DFT (r2SCAN) gives TaNbC2 (space group R3m, no. 160) a sunlight absorbed by an opaque piece of 45 %, a daylight through a 10 nm film of 16 %, a width of hyperbolic range of 0.00 eV and a mean interband ε2 from 800 to 2500 nm of 19.
DFT (r2SCAN) gives Cs2KCdF6 (space group Fm-3m, no. 225) a mean spins with what they induce (Cd) of 0.34 μB and a mean spins with what they induce (F) of 0.11 μB.
r²SCAN+rVV10 gives C13H11N3O (space group P-1) an electron density of states mass of 4.8 m_e, an effective density of conduction states at 300 K of 2.7e+20 per cm³, a distance to the next conduction band of 0.11 eV, a hole mass of 15 m_e, a hole density of states mass of 9.7 m_e and an effective density of valence states at 300 K of 7.5e+20 per cm³.
r²SCAN+U gives Sr3MnTi2O9 (space group P-3m1, no. 164) a gap slope with pressure of 38.1 meV/GPa, a calculated gap slope with log volume of -7.18 eV, a calculated least direct gap slope with log volume of -7.14 eV, a log moment slope with log volume of 0.49 and a hydrostatic bulk modulus of 188 GPa.